Calculated properties

When neutral antisite In on the P sublattice (site 3 of 3) in In5AlP6 [P-4m2] (24-atom cell) is calculated with DFT-PBEsol, the average outward breathing displacement of the defect's nearest neighbours is 0.194 Å and the largest displacement of a host atom is 0.249 Å.
When an atomically thin sheet of Mo3Se2S4 [P1] (2 layers) is calculated with DFT (LDA) (remark: doubtful), the E_vac − E_CBM is 4.33 eV.
When the (11-20) surface of RhCo [R-3m] (9.1 Å film) is calculated with DFT-PBE, the magnetic moment per atom is 1.20 Bohr magnetons per atom.
When the (11-20) surface of HfMoN2 [P-6m2] (7.4 Å film) is calculated with DFT-PBE, the average nearest-neighbour interatomic distance is 2.119 Å, the film thickness (nucleus to nucleus) is 6.083 Å and the smallest interatomic separation is 2.016 Å.